Calculated properties

We ran LDA (VWN) on ZrTiWSi2 [Cmmm] (remark: doubtful: it includes the strain energy of another functional's geometry) and found that its ΔE_mix vs. P4/mbm Ti2WSi2 and P4/mbm Zr2WSi2 is 26.93 meV atom⁻¹.